Task: estimate the HISS result for Ti4GePN2 (space group P-6m2).
Answer: computed band gap Eg 0.0 eV

Task: estimate the PET-MAD-S 1.6 (machine-learned potential) result for RuMo2 (space group I4/mmm) (in the Ta2Ru lattice).
Answer: softest optical mode frequency at q = 0 (negative if unstable) 116.3 1/cm